DFT results

Formula & Space group & Functional & Remark & Electron effective mass m* [m₀] \\
\hline
Sr$_4$In$_6$O$_{12}$Te & #217 & MGGAC & - & 0.44 \\
Pb$_4$ZnSSe$_4$ & #160 & SCAN+rVV10 & - & 0.82 \\
Cd$_4$Zn$_3$Se$_7$ & #160 & PBEsol & - & 0.06 \\
Ca4MgTe4S & Immm & r2SCAN & doubtful & 0.41 \\
Ga$_4$C$_2$SSe & #82 & HSE06 & - & 0.31 \\
Mg$_2$SnS$_3$ & #164 & PBEsol & - & 0.38 \\
Cs$_2$PdTe$_2$ & #71 & r2SCAN & - & 0.65 \\
MgAg$_2$SiSe$_4$ & #121 & rev-vdW-DF2 & - & 0.12 \\
CdAl$_2$O$_4$ & #111 & PBEsol & - & 0.33 \\
Sc$_2$InGaO$_6$ & #164 & vdW-DF-C09 & - & 0.28 \\
Rb$_2$CaCdAs$_2$ & #115 & PBEsol & - & 0.11 \\
Rb$_2$Pb$_2$S$_3$ & #12 & r2SCAN & - & 0.82 \\
Ag$_2$PbSiTe$_4$ & #121 & PBEsol & doubtful: the gap is so narrow that the bands may be inverted & 0.84 \\
Sc2InYN4 & C2/m & LDA & - & 0.42 \\
InGaMo$_2$O$_8$ & #164 & r2SCAN & doubtful & 2.29 \\
As$_2$GeO$_5$ & #36 & SG4 & - & 0.77 \\
BeHgMg$_2$S$_4$ & #160 & r2SCAN & - & 0.26 \\
CoAsO$_4$ & #12 & r²SCAN+D3(BJ) & - & 1.12 \\
Y2Se3 & R-3c & AM05 & - & 0.83 \\
NaAgF$_2$ & #194 & LDA (VWN) & - & 0.52 \\
HfSn2PtS8 & C2/m & r2SCAN & - & 0.41 \\
HgInPSe & #160 & r2SCAN & doubtful: the gap is so narrow that the bands may be inverted & 0.03 \\
KLiCu$_2$Br$_4$ & #23 & PBEsol & - & 0.54 \\
MoWS$_6$ & #85 & PBEsol & doubtful: it relaxed to a cell whose proportions differ from the given one's by over 8% & 0.38 \\
ZrTiPt$_2$Si$_2$ & #115 & r2SCAN & - & 0.55 \\
AsSBr & #11 & rVV10 & - & 0.27 \\
VSn2I6 & C2/m & rVV10 & doubtful & 1.42 \\
Cs$_2$KMoBr$_3$F$_3$ & #42 & r²SCAN+D3(BJ)-ATM & doubtful & 1.17 \\
ZnAsS$_3$ & #12 & rVV10 & - & 0.20 \\
Cs$_2$Rb$_2$Au$_2$AsP & #6 & PBEsol & doubtful & 0.43 \\
MgAs2 & Pna21 & PBEsol & - & 0.47 \\
Sn$_6$AsP$_5$ & #8 & rev-vdW-DF2 & doubtful: the gap is so narrow that the bands may be inverted & 0.08 \\